| formula | space group | system | method | remark | ionization energy [eV] |
|---|---|---|---|---|---|
| (11-20)-oriented rhombohedral ordered Mg0.25Cd0.5Hg0.25Te surface | R3m, #160 | film thickness 9.2 Å | HISS | - | 6.01 |
| (010)-oriented orthorhombic ordered In0.6Al0.4As0.8Sb0.2 surface | Imm2, #44 | film thickness 8.5 Å | HSEsol+SOC | - | 5.12 |
| MnO2 | I4/m | (110) surface, 6.9 Å film | DFT-r2SCAN | not the ground state | 7.33 |
| Cd3HgO4 | Pmn21 | (010) surface, 12.7 Å film | r2SCAN+D3(BJ)-ATM | - | 5.91 |
| (001)-oriented tetragonal Ba2HfO4 surface | I4/mmm, #139 | film thickness 20.0 Å | HSE06@PBE | - | 4.89 |
| Al2CO | I-42d | (110) surface, 9.4 Å film | DFT (LDA) | - | 5.22 |
| (11-20)-oriented trigonal RbTlS surface | P3m1, #156 | film thickness 4.3 Å | DFT-HSE06 | - | 4.02 |
| ZrBrCl | - | sheet | DFT (LDA) | doubtful | 4.28 |
| (001)-oriented cubic Cr4SnS8 surface | F-43m, #216 | film thickness 10.0 Å | HSE12s | - | 6.21 |
| monoclinic ZrTeS4 | P2/m, #10 | free-standing 2D crystal, 4-layer stack | HISS+SOC | - | 6.42 |
| ZrS2Br2 | P-1 | sheet, 2 layers | HISS | - | 7.10 |
| (110)-oriented cubic Cs2TlMnCl6 surface | Fm-3m, #225 | film thickness 7.5 Å | DFT-r2SCAN | - | 6.04 |
| LiFeAl2O6 | C2/m | (010) surface, 16.8 Å film | DFT-r2SCAN | not the ground state | 6.56 |
| rhombohedral AgSCO3F3 | R-3, #148 | free-standing 2D crystal, layer count 1 | r2SCAN+D4 | - | 7.04 |
| ThNI | - | Br incorporated on the I sublattice in a sheet, Br doping level: 12.5% | HISS+SOC | - | 6.73 |
| In4AlN5 | Cm | (010) surface, 6.9 Å film | DFT (LDA) | - | 5.52 |
| rhombohedral ScAlCl6 | R3, #146 | free-standing 2D crystal, 2-layer stack | r2SCAN+D3(BJ) | - | 8.38 |
| CoSbS3 | C2/m | sheet, 2 layers | r2SCAN+rVV10 | - | 5.21 |
| (100)-oriented Ruddlesden-Popper Sr2TiO4 surface | I4/mmm, #139 | film thickness 3.9 Å | r2SCAN+SOC | - | 4.33 |
| (010)-oriented monoclinic Mg3S2Se surface | Cc, #9 | film thickness 6.1 Å | HISS | - | 6.92 |
| Ba2OHI | - | (100)-oriented film, thickness t ≈ 12 Å (ordered-cell indices) | DFT-r2SCAN | - | 4.68 |
| Sn2Ge3C | Imm2 | (100) surface, 7.8 Å film | HISS | - | 4.81 |
| (100)-oriented tetragonal Rb2TiCl4Br2 surface | I4/mmm, #139 | film thickness 14.3 Å | HISS | - | 8.05 |
| InAsS3 | - | free-standing 2D crystal | DFT-PBEsol | - | 5.78 |